First-principles data

[r2SCAN+rVV10] Cs4P2Se9 [C2/c]: position of the strongest infrared absorption line = 466 cm⁻¹, IR intensity of the strongest mode = 604 km/mol per formula unit, total IR intensity per unit volume = 3.82 km/mol per Å³, relative contribution of the strongest band to the total infrared intensity = 30 %, highest zone-centre vibrational wavenumber excluding the longitudinal-optical (LO) shift = 480 cm⁻¹
[r2SCAN] LaCuTe2 [R-3m]: theoretical energy gap = 1.74 eV
[r2SCAN] ZrHf2GeO8 [No. 121]: magnetic moment = 0.00 μ_B/atom
[derived from first-order quasi-harmonic phonons in HSE06 (with r2SCAN's k-mesh correction)] Ga2PbO4 [No. 40]: HSE06-calculated strength of the thermoelastic relaxation at room temperature = 3.03 parts per thousand
[Boltzmann equation in the hybrid HSE06] TbGaO3 [Pnma]: relative coherence contribution to the lattice thermal conductivity at room temperature (BTE, HSE06) = 7.77 %, κph anisotropy ratio (max/min, 300 K, HSE06-BTE) = 1.13, phonon thermal conductivity κph in the direction where it is lowest, from the Boltzmann equation with HSE06 at room temperature = 6.18 W m-1 K-1, phonon ⟨Γ/ω⟩ at room temperature (HSE06, BTE) = 2.33 %, directionally averaged HSE06 κL at room temperature = 6.69 W m-1 K-1
[r2SCAN+U] elpasolite CrNaRb2F6: ΔEf = -3.15 eV atom⁻¹
[r2SCAN] Sr5V3O13 [P63/m]: magnetic moment = 0.00 μ_B/atom
[r2SCAN+rVV10] Ag3KTeSe [No. 12]: magnetic moment = 0.00 μ_B/atom
[r2SCAN] Hf2PtN [Cmcm]: rigidity modulus = 82 GPa, Young modulus = 219 GPa
[r2SCAN] Sn9TiO20 [No. 12]: magnetic moment = 0.00 μ_B/atom
[r2SCAN] MoIn6O12 [No. 148]: lattice thermal conductivity along the a axis at room temperature from the Boltzmann transport equation with r2SCAN = 2.07 W m-1 K-1, BTE-calculated b-direction phonon thermal conductivity κph at room temperature in r2SCAN = 2.07 W m-1 K-1, κph ∥ c (300 K, BTE, r2SCAN) = 2.48 W m-1 K-1, κ-weighted median phonon MFP (r2SCAN, BTE, 300 K) = 12.9 nm, average lattice thermal conductivity κL at room temperature without isotope scattering (Boltzmann transport equation, r2SCAN) = 2.21 W m-1 K-1, fractional four-phonon contribution to the inverse lifetime of heat-carrying phonons at room temperature from Boltzmann transport theory at the r2SCAN level = 11.0 %
[r2SCAN] CoFe3Sc2 [No. 166]: incompressibility = 128 GPa
[r2SCAN, with HSE06's ε∞] rhombohedral FeBiO3: highest zone-centre phonon wavenumber with the longitudinal-optical (LO) correction = 630 cm⁻¹, static birefringence = 2.092
[Boltzmann equation in r2SCAN] Y2GeO5 [No. 15], temperature: 300: r2SCAN direction-averaged lattice thermal conductivity κL at room temperature = 3.2 W m-1 K-1, lowest principal lattice thermal conductivity at room temperature from the phonon Boltzmann equation with r2SCAN force constants = 3.02 W m-1 K-1, r2SCAN Boltzmann-transport lattice thermal conductivity anisotropy (highest/lowest direction) at room temperature = 1.11, mean fractional phonon linewidth at room temperature from r²SCAN Boltzmann transport calculations = 2.17 %, off-diagonal share of the lattice thermal conductivity at room temperature from r2SCAN Boltzmann transport = 16.74 %
[r2SCAN] (110) SrBa2SeO6 surface [No. 225]: surface energy σ = 0.94 J/m2
[r2SCAN with the gap of G₀W₀@r2SCAN, with independent particles] Ag2SiO3 [P212121], gap: G0W0: max. principal optical refractive index extrapolated to zero photon energy = 1.99, WDD single-effective-oscillator energy Eo = 7.6 eV
[r2SCAN] Ga2Ag4La [No. 65]: ΔEf = -0.32 eV atom⁻¹
[AMSET (on r2SCAN's bands)] TiLi8S6 [No. 185]: μe in the photodiode = 1.0 cm2/V·s, μh (photodiode) = 4.7 cm2/V·s
[r2SCAN] ZnRh2H2 [No. 139]: volume = 9.4 A^3/atom
[r2SCAN] shandite-type Sn2Co3S2: luminous transmittance in daylight (200 nm film) = 0.00 %, localized surface plasmon resonance quality factor −ε1/ε2 at 555 nm = 0.00, reflectivity at 555 nm = 42 %, ΔR between polarizations at 555 nm = 8 points
[HSE06, on the structure from r2SCAN+U, of the electrons alone, at long wavelengths] betaI-CoLi2SiO4: birefringence magnitude = 0.038, refractive index = 1.693
[Boltzmann equation in r2SCAN+rVV10] SnCdCu2Te3Se [No. 8]: off-diagonal share of the lattice thermal conductivity at room temperature from r2SCAN Boltzmann transport = 2.02 %, ratio of the largest to the smallest principal lattice thermal conductivity at room temperature in r2SCAN with van der Waals interactions = 1.19, smallest principal value of the lattice thermal conductivity tensor at room temperature from r²SCAN with van der Waals interactions = 3.89 W m-1 K-1, mean relative phonon linewidth at room temperature (dispersion-corrected r2SCAN) = 2.4 %, κl,avg (300 K, phonon BTE, r2SCAN) = 4.38 W m-1 K-1
[r2SCAN] CsBa2Bi2O7 [I4/mmm], (001) surface: surface energy σ = 0.35 J/m2
[G₀W₀@r2SCAN] WRh2Zn [Fm-3m], start: r²SCAN: hot-electron lifetime at 2 eV (G0W0) = 2.33 fs, single-shot GW inelastic MFP of excited electrons at 2 eV = 1.6 nm, quasihole lifetime at 2 eV from one-shot GW = 7.3 fs, inelastic mean free path (IMFP) of 2 eV holes from G₀W₀ = 2.6 nm, single-shot GW inelastic MFP of excited electrons at 5 eV = 1.6 nm